* RuNi2Cu (P-6m2): HISS density of states within about 0.2 eV of the Fermi level 0.569 states/eV per atom, mean Fermi velocity 5.468 10⁵ m/s
* TaMoN2 (Pmm2): HSE06 calculated band gap 0.00 eV
* Pb3SiGe8 (P1): HSE06 density of states within about 0.4 eV of the Fermi level 0.049 states/eV per atom, energy of mixing from PbGe2 and SiGe2 in the Imm2 structure 21.93 meV/atom
* ZrIrCoAl (F-43m), +1.2% biaxial strain in the (001) plane: PBEsol+DMFT largest lasting moment of a d shell in the paramagnet 0.766 μB, largest instantaneous moment of a d shell 1.543 μB, mass enhancement of the quasiparticles 2.399
* ScReNi4 (F-43m): r²SCAN calculated band gap 0.00 eV
* Sc6O (P-31m), at 0.5 GPa: HSE06 density of states within about 0.2 eV of the Fermi level 1.072 states/eV per atom
* Co2Al2SnSi (Imma): HSE06 energy of formation -0.23 eV/atom
* BaPt2As (I-42d), -1% uniaxial strain along [110]: OFR2 (remark: doubtful) density of states within about 0.2 eV of the Fermi level 0.294 states/eV per atom
* Mg2ZnCdSe4 (Cm): PBEsol volume 25.6 Å³/atom
* CsAuHgTe2 (Cmme): r²SCAN volume 38.0 Å³/atom
* LiCd2InS4 (I-42m): SevenNet-0 (machine-learned potential) elastic constant C44 22.96 GPa, Poisson's ratio (Hill average) 0.336, longitudinal speed of sound in a polycrystal 3.986 km/s, transverse speed of sound in a polycrystal 1.979 km/s, elastic Debye temperature 226.8 K
* Pd2PtAl (P4/mmm): PBEsol phonon-limited resistivity at 300 K 5.9 μΩ cm